crystal	space group	case	functional	strain normal to the (11-20) plane [%]
Hf1 Mo1 N2	P-3m1	(11-20) biaxial strain, ε = -2%	GGA-PBE	1.522
Al1 Ga1 N2	R3m	(11-20) biaxial strain, ε = +2%	GGA-PBEsol	-0.975
Mo1 N3 W2	P-62c	(11-20) biaxial strain, ε = -1%	GGA-PBEsol	0.726
Na1 Nb1 S2	P63/mmc	(11-20) biaxial strain, ε = -1.5%	GGA-PBEsol	0.869
Ge1 Sn2 Te3	P-3m1	(11-20) biaxial strain, ε = +1%	GGA-PBEsol	-0.705
Hg1 Pd5	P3m1	(11-20) biaxial strain, ε = -1%	GGA-PBE	1.554
SnGe	P-6m2	+1% biaxial strain in the (11-20) plane	GGA-PBEsol	-0.565
Mn2 Se1 Te1	P-6m2	(11-20) biaxial strain, ε = -1%	GGA-PBE	0.885
2H-SiGe	-	(11-20) biaxial strain, ε = -2.4%	GGA-PBEsol	1.364
wurtzite MgTe	-	(11-20) biaxial strain, ε = +1.6%	GGA-PBE	-1.476
Co6 Ge4 Hf1 Si2	P-6m2	(11-20) biaxial strain, ε = +1%	r²SCAN	-0.625
sederholmite (NiSe)	-	(11-20) biaxial strain, ε = +2%	DFT-LDA	-2.389
Al2 Cu1	P-3m1	(11-20) biaxial strain, ε = +1.5%	GGA-PBEsol	-1.333
In1 P2 Tl1	R3m	(11-20) biaxial strain, ε = -2%	GGA-PBE	1.402
TiCo6Ge6	P6/mmm	-1.2% biaxial strain in the (11-20) plane	GGA-PBEsol	0.847
RuPt	P-6m2	+3% biaxial strain in the (11-20) plane	r²SCAN	-2.489